DFT results

Q: What does r²SCAN+rVV10 give for an antipolar o-HfO2 (100) film (Pbca, freestanding, 6 cation layers thick) (indexed on a 10.0 × 5.2 × 5.0 Å cell, with 2 HCl taken up on each face per 26 Å² cell) (remark: not checked against measurements; sensitive to the arrangement of H)?
A: The magnitude of the vacuum-level offset between the two faces is 0.00 eV and the change in ionization potential relative to the bare film (from the bulk VBM, averaged over both surfaces) is 0.90 eV.

Q: What does r²SCAN on r²SCAN+rVV10 geometries give for a free-standing (010) film of 8 cation layers cut from polar orthorhombic (Pca21) ZrO2 (polar axis c, with 2 H2O taken up on each face per 27 Å² cell) (remark: not checked against measurements; sensitive to the arrangement of H)?
A: The magnitude of the vacuum-level offset between the two faces is 0.00 eV.

Task: estimate the r²SCAN+rVV10 result for an unsupported 5-cation-layer Hf0.5Zr0.5O2 (111) slab cleaved from the monoclinic P21/c phase (Hf and Zr in alternate planes, with 1 HF taken up on each face per 49 Å² cell) (remark: not checked against measurements; sensitive to the arrangement of H).
Answer: magnitude of the vacuum-level offset between the two faces 0.02 eV and change in ionization potential relative to the bare film (from the bulk VBM, averaged over both surfaces) 0.41 eV